La2Ir2O in Fd-3m was studied in r²SCAN, where its modulus of elasticity in shear equals 63 GPa and its elastic modulus (E) equals 167 GPa.